First-principles data

Task: estimate the MACE-MPA-0 (machine-learned potential) result for Fe2Co3Pt3Ni4 (P-1).
Answer: enthalpy of formation -0.07 eV/atom